Simulation summary

Formula  Symmetry  System  Theory  Result
C12H16N4O6S  P21  -  r²SCAN+rVV10  electron effective mass along an axis tilted 5 degrees from [10−1] 1.4 m0; electron effective mass along an axis tilted 14 degrees from [101] 25 m0
KAmGeS4  P21  -  r²SCAN+rVV10  effective electron mass at 17° to the ab-plane normal 7.6 m0; electron mass parallel to the b-axis 12 m0; effective mass mn* for electrons 17° away from the a axis 14 m0
C24H16Cl4Cu2FeN8  P-1  57Fe Mössbauer spectrum  r²SCAN+rVV10  isomer shift at Fe nuclei relative to bcc Fe 0.27 mm/s; quadrupole splitting (QS) at the Fe site 0.73 mm/s; electric field gradient Vzz at Fe 4.14 ×10²¹ V/m²; EFG asymmetry parameter η at the Fe site 0.57
PtVTe4  P2/m  -  r²SCAN+rVV10  magnitude of the spin contribution to the vanadium magnetic moment in the presence of SOC 1.92 μB
B1 yttrium(III) phosphide  -  -  r2SCAN meta-GGA  ωp 1.69 eV; r.m.s. Fermi speed 5.79 ×10⁵ m/s; bulk resistivity × electron mean free path 103 ×10⁻¹⁶ Ω m²
Ca2ZnGa3Al4  P-4m2  -  r2SCAN meta-GGA  incompressibility 65 GPa
Chevrel-phase UMo6S8  -  -  r2SCAN meta-GGA  ωp 1.27 eV; r.m.s. Fermi speed 1.63 ×10⁵ m/s; bulk resistivity × electron mean free path 55.4 ×10⁻¹⁶ Ω m²; smallest principal plasma frequency 0.93 eV; maximum plasma frequency 1.77 eV; electrical resistivity times electron mean free path (ρ·λ) for transport along the best axis 31.4 ×10⁻¹⁶ Ω m²
C13H9BF2N2S  Cc  -  r²SCAN+rVV10  shortest C–H bond length 1.08 angstrom; shortest C–N bond length 1.34 angstrom; closest C–C contact distance 1.36 angstrom; shortest B–F bond length 1.39 angstrom; shortest C–S bond length 1.69 angstrom
Y4Mg3Ru  P4/mmm  -  r2SCAN meta-GGA  average QTAIM atomic volume of Y 21.1 Å3; average QTAIM atomic volume of Mg 29.2 Å3; average QTAIM atomic volume of Ru 33.4 Å3
NaPdPS4  I4/mcm  -  r²SCAN shifted to the HSE06 gap  calculated optical absorption onset relative to Eg 0.85 eV; photon energy hν at the 10 per micron onset of direct absorption 3.20 eV; direct optical absorption coefficient α at λ = 589 nm 0.00 per μm; limiting efficiency of a 0.5-micrometre-thick solar cell based on the direct absorption spectrum 2.7 %
C14H9Cl2NO  P21  -  r²SCAN+rVV10  occupation n_2p per N atom 3.4; DOS-weighted average of E − E_VBM over occupied N 2p states -5.94 eV; occupation n_3p per Cl atom 5.0; DOS-weighted average of E − E_VBM over occupied Cl 3p states -3.28 eV
SrAlON  Pca21  -  r²SCAN shifted to the HSE06 gap  n (E ∥ a, λ = 589 nm) 1.95; nb(589 nm) 2.03; RI at 589 nm (along c) 1.94
Nb3Mn8Al  Cm  -  r2SCAN meta-GGA  E_f -0.1 eV/atom
Ca2Mg2Zn  C2/c  -  r2SCAN meta-GGA  volume-normalised absorption cross-section of a small spherical particle in water over 400–700 nm 32 μm²/μm³; volume-normalised absorption cross-section of a small spherical particle in water over 700–1350 nm 3.5 μm²/μm³
Fe2O(BO3)  P21/c  -  HSE06 hybrid DFT  maximum magnitude of the atomic-sphere moment μ(Fe) 4.00 μB
NbPd9Ag2  P4/mmm  -  r2SCAN meta-GGA  shear modulus G 57.4 GPa; modulus of elasticity in tension 155 GPa; Poisson's ratio 0.35; theoretical density 11.4 g/cm³; bulk modulus 171 GPa; universal anisotropy factor AU 1.1
Zr3Zn2  P42/mnm  -  r2SCAN meta-GGA  average Bader charge of Zr 0.87 e; average Bader charge of Zn -1.30 e
SrNiAuP  P4/nmm  -  r2SCAN meta-GGA  volume-normalised absorption cross-section of a small spherical particle in water over 400–700 nm 28 μm²/μm³; volume-normalised absorption cross-section of a small spherical particle in water over 700–1350 nm 7.4 μm²/μm³
AgGaCl5  C2/c  -  r²SCAN+rVV10  average Bader charge of Ag 0.86 e; average Bader charge of Ga 1.65 e; average Bader charge of Cl -0.50 e
Tc2O7  Pbca  -  r²SCAN+rVV10  average QTAIM atomic volume of Tc 10.2 Å3; average QTAIM atomic volume of O 15.8 Å3
MnS3O9  Cc  -  r²SCAN+U  elastic constant C46 -3.8 GPa
BaSrAg2Zn2  P-3m1  -  r2SCAN meta-GGA  ε2^inter(0.5 eV) 75; ε2^inter(0.75 eV) 37; ε2^inter(1 eV) 23; ε2^inter(1.25 eV) 22; ε2^inter(1.5 eV) 14; ε2^inter(2 eV) 10
RaFe2Cl8  P-1  -  r²SCAN+U+rVV10  mean atomic volume 30 Å3/atom
YbMgPd  Pnma  -  r2SCAN meta-GGA  ε2^inter(3 eV) 6.2; ε2^inter(5 eV) 3.5
Ra4PoI5  Immm  -  r²SCAN+rVV10  E_f -1.8 eV/atom
Ba2SrZn2Ge2  R-3m  -  r²SCAN+rVV10  elastic constant C11 85.9 GPa; elastic constant C12 14.4 GPa; elastic constant C13 9.3 GPa; elastic constant C33 49.1 GPa; elastic constant C44 2.0 GPa; elastic constant C14 1.5 GPa
CaYMg14  P-6m2  -  r2SCAN meta-GGA  calculated band gap 0.0 eV
LiZn2V3O8  C2/c  -  r²SCAN+U  shortest V–O bond length 1.87 angstrom; shortest Zn–O bond length 1.93 angstrom; shortest Li–O bond length 2.06 angstrom
RbCeSn2Br8  P-1  -  r²SCAN+U  opposite-spin valence band edge below the VBM 0.41 eV; spin splitting between the conduction band edges 0.78 eV
Y4Ga3Si  Pmm2  -  r2SCAN meta-GGA  ωp 2.89 eV; r.m.s. Fermi speed 3.84 ×10⁵ m/s; bulk resistivity × electron mean free path 24.3 ×10⁻¹⁶ Ω m²; smallest principal plasma frequency 2.01 eV; maximum plasma frequency 3.91 eV; electrical resistivity times electron mean free path (ρ·λ) for transport along the best axis 13.9 ×10⁻¹⁶ Ω m²
BaPt4Ga2  P42/mnm  -  r2SCAN meta-GGA  average QTAIM atomic volume of Ba 22.5 Å3; average QTAIM atomic volume of Pt 20.2 Å3; average QTAIM atomic volume of Ga 12.7 Å3
BaPt4In6  P-6m2  -  r2SCAN meta-GGA  ε2^inter(3 eV) 8.9; ε2^inter(5 eV) 6.1